{"compound": "monoclinic hafnia", "space_group": "P2₁/c, monoclinic", "system": "complex of a Ba substitutional on Hf and a N substitutional on O, charge +3, at a 3-fold site of O, C1 symmetry, atom: the defect's N, with 2 O, 2 Hf and 1 Ba as neighbours", "method": "DFT-r2SCAN", "single-atom (Einstein) wavenumber (stiffest axis, with all other atoms held) [cm-1]": 1102, "single-atom (Einstein) wavenumber (middle axis, with all other atoms held) [cm-1]": 935, "single-atom (Einstein) wavenumber (softest axis, with all other atoms held) [cm-1]": 437}
{"compound": "4H-silicon carbide", "space_group": "P6₃mc, hexagonal", "system": "complex of a Si-on-C antisite and an interstitial O atom, 4H polytype, charge +2, C1 symmetry, atom: the defect's Si, with 1 O, 2 C and 3 Si as neighbours", "method": "DFT-r2SCAN", "single-atom (Einstein) wavenumber (stiffest axis, with all other atoms held) [cm-1]": 568, "single-atom (Einstein) wavenumber (middle axis, with all other atoms held) [cm-1]": 503, "single-atom (Einstein) wavenumber (softest axis, with all other atoms held) [cm-1]": 335}
{"compound": "β-gallium(III) oxide", "system": "complex of a Li substitutional on Ga and an interstitial H atom, charge -1, at a 4-fold site of Ga, Cs symmetry, atom: the defect's H, with 1 O as neighbours", "method": "DFT-r2SCAN", "single-atom (Einstein) wavenumber (stiffest axis, with all other atoms held) [cm-1]": 3560, "single-atom (Einstein) wavenumber (middle axis, with all other atoms held) [cm-1]": 789, "single-atom (Einstein) wavenumber (softest axis, with all other atoms held) [cm-1]": 690}
{"compound": "diamond cubic Si", "space_group": "Fd-3m", "system": "S on Si's site next to interstitial O, charge +1, C1 symmetry, atom: the defect's O, with 2 Si as neighbours", "method": "DFT-r2SCAN", "single-atom (Einstein) wavenumber (stiffest axis, with all other atoms held) [cm-1]": 988, "single-atom (Einstein) wavenumber (middle axis, with all other atoms held) [cm-1]": 289, "single-atom (Einstein) wavenumber (softest axis, with all other atoms held) [cm-1]": 171}
{"compound": "cubic indium(III) oxide", "system": "complex of an Al substitutional on In and a C substitutional on O, charge +4, C1 symmetry, atom: the defect's Al, with 3 O, 1 C and 2 In as neighbours", "method": "DFT-r2SCAN", "remark": "further local modes may be missing", "single-atom (Einstein) wavenumber (stiffest axis, with all other atoms held) [cm-1]": 567, "single-atom (Einstein) wavenumber (middle axis, with all other atoms held) [cm-1]": 553, "single-atom (Einstein) wavenumber (softest axis, with all other atoms held) [cm-1]": 455}
{"compound": "α-gallium(III) nitride", "system": "complex of a Ca substitutional on Ga and an interstitial H atom, charge 0, Cs symmetry, atom: the defect's H, with 1 N as neighbours", "method": "DFT-r2SCAN", "single-atom (Einstein) wavenumber (stiffest axis, with all other atoms held) [cm-1]": 3310, "single-atom (Einstein) wavenumber (middle axis, with all other atoms held) [cm-1]": 1065, "single-atom (Einstein) wavenumber (softest axis, with all other atoms held) [cm-1]": 1018}
{"compound": "β-silicon nitride", "system": "Si self-interstitial, charge +3, Cs symmetry, atom: the defect's Si, with 3 N and 1 Si as neighbours", "method": "DFT-r2SCAN", "remark": "further local modes may be missing", "single-atom (Einstein) wavenumber (stiffest axis, with all other atoms held) [cm-1]": 488, "single-atom (Einstein) wavenumber (middle axis, with all other atoms held) [cm-1]": 419, "single-atom (Einstein) wavenumber (softest axis, with all other atoms held) [cm-1]": 310}
{"compound": "Si2N2O", "space_group": "Cmc21", "system": "F on O's site next to N on O's site, charge 0, Cs symmetry, atom: the defect's F, with 2 Si as neighbours", "method": "DFT-r2SCAN", "single-atom (Einstein) wavenumber (stiffest axis, with all other atoms held) [cm-1]": 469, "single-atom (Einstein) wavenumber (middle axis, with all other atoms held) [cm-1]": 275, "single-atom (Einstein) wavenumber (softest axis, with all other atoms held) [cm-1]": 230}